Simulation summary

compound	space group	case	theory	result
Nb-Ti-Au compound Nb₂TiAu₂	#139	on the lattice of Nb2VAu2	DFT-r2SCAN	c-axis resistivity–mean free path product 19.52 10⁻¹⁶ Ω m²
BaCaMgTe₃ (barium calcium magnesium telluride)	#63	+3% biaxial strain in the (100) plane	DFT-PBEsol	lowest Γ-point phonon frequency excluding acoustic modes (imaginary reported as negative) 23.56 1/cm; relative permittivity ε_r (electronic contribution, averaged over directions) 6.567; zero-frequency electronic refractive index (directional average) 2.562
VO (vanadium oxide)	#129	-	DFT-HSE06	DOS near E_F (about ±0.2 eV) 0.471 states/eV per atom; Fermi velocity averaged over the Fermi surface 5.173 10⁵ m/s
LaYV₂O₈ (lanthanum yttrium vanadium oxide)	#119	-	DFT (LDA)	conduction-band effective mass 1.07 m_e
Lu-Rh-Pt compound LuRhPt	#74	-	MACE-MPA-0 (machine-learned potential)	compression modulus 161 GPa
SrFeIrSe₆ (strontium iron iridium selenide)	#149	-	DFT-HSE06	total magnetic moment per atom 0.3 μ_B/atom
Y-Ti-Al compound YTiAl	#129	-	HSE12s+SOC	computed band gap 0.0 eV
MgIn₂S₄ (magnesium indium sulfide)	#111	on the lattice of MgIn2Se4	DFT-r2SCAN	lowest Γ-point phonon frequency excluding acoustic modes (imaginary reported as negative) 73.01 1/cm